Simulation summary

| Crystal | Case | Method | Remark | Length of the breaking N-Si bond in the transition state [angstrom] | ν_imag of the transition state (magnitude, slab frozen) [cm⁻¹] | net QTAIM charge on the adsorbate in the transition state [e] | E_ZPE(TS) − E_ZPE(IS) [eV] |
|---|---|---|---|---|---|---|---|
| reaction SiH3N(CH3)2* → N(CH3)2* + SiH3* on Si-terminated TaSi2(10-12) precovered with 3.9 N(CH3)2 per nm² | surface cell area 1.53 nm² | rev-vdW-DF2 | the barrier may be far too high, as the path may not begin at the reactant's lowest pose; the layer rearranges into a higher form than its reference, and a lower one may exist; a lower path, on which other bonds change too, may exist | 2.64 | 186 | -1.20 | -0.07 |